Calculated properties

FeAs [F-43m] | r2SCAN | electronic density of states near the Fermi level (within about 0.2 eV): 0.714 states/eV per atom | mean Fermi velocity ⟨vF⟩: 3.710 10⁵ m/s
CuGaSn₂O₆ [R3, No. 146] | r2SCAN+D3(BJ) (remark: doubtful) | electronic density of states near the Fermi level (within about 0.2 eV): 0.167 states/eV per atom
TiSi [Cmmm, No. 65] | r2SCAN | electronic density of states near the Fermi level (within about 0.2 eV): 0.517 states/eV per atom
WN [P63mc] | LDA | electronic density of states near the Fermi level (within about 0.2 eV): 0.696 states/eV per atom | mean Fermi velocity ⟨vF⟩: 3.912 10⁵ m/s